Simulation summary

When MgYZn2In (F222, no. 22) is calculated with r²SCAN, the ΔE_f is -0.35 eV/atom.